{"formula": "amorphous SiO₂ surface bearing 4.1 OH groups per nm²", "case": "reaction O-H* + Ru(EtCp)(NC4H4) → O-Ru(EtCp)* + pyrrole (Ru(EtCp)(NC4H4) = (ethylcyclopentadienyl)(pyrrolyl)ruthenium) at a full inhibitor layer of bis(dimethylamino)dimethylsilane (bound by SiMe2(NMe2)2 + H* → SiC4H12N* + C2H7N; 2.1 per nm²), less one molecule per cell,, lateral cell area 1.45 nm², under 10 Pa of gas", "xc": "transition-state theory on optB88-vdW//r²SCAN+rVV10", "remark": "not checked against measurements; no saddle was found; one patch of a glass that a learned potential made; the products lie above the transition state; the reference layer relaxed to a lower form; the slab has a lower form; with estimated vibrations", "log10 of the net rate per site in s⁻¹, ignoring competing reactions (150 °C)": -7.3, "log10 of the net rate per site in s⁻¹, ignoring competing reactions (250 °C)": -4.2, "log10 of the net rate per site in s⁻¹, ignoring competing reactions (350 °C)": -3.0}
{"formula": "amorphous Si3N4 with 4.3 NH2 and 4.3 NH per nm²", "case": "reaction SiMe3(NHSiMe3) → hmds* + H* (by N-H scission, opening one of the surface's Si-N bonds; SiMe3(NHSiMe3) = hexamethyldisilazane), 1.16 nm² cell, gas at 10 Pa", "xc": "transition-state theory on rev-vdW-DF2//r²SCAN+rVV10", "remark": "this method missed its lab check on sticking probabilities; its edge-sharing tetrahedra may be unusually reactive; one patch of a glass that a learned potential made; the product can fall back, so it assumes a further step that takes 1 s; the saddle covers only part of the step; the slab has a lower form; with estimated vibrations", "log10 of the net rate per site in s⁻¹, ignoring competing reactions (150 °C)": -19.9, "log10 of the net rate per site in s⁻¹, ignoring competing reactions (250 °C)": -18.5, "log10 of the net rate per site in s⁻¹, ignoring competing reactions (350 °C)": -18.3, "log10 of the net rate per site in s⁻¹, ignoring competing reactions (450 °C)": -18.2}